wurtzite aluminum nitride, substitutional Sc on the Al site neighboring substitutional Li on the Al site (Sc_Al–Li_Al), charge 0, spin 1, about Cs symmetry, nucleus: N with 3 Al at 1.88 to 1.91 Å and 1 Li at 2.16 Å, with the most spin, mean of 2 alike by DD-PBE0 on HSE06 geometries → isotropic ¹⁴N hyperfine coupling a 9.91 MHz, axial ¹⁴N hyperfine coupling b (A∥ = a + 2b) 17.0 MHz, quadrupole coupling eQVzz/h of ¹⁴N 5.37 MHz, net spin on the atom (in its Voronoi cell) 0.724 electrons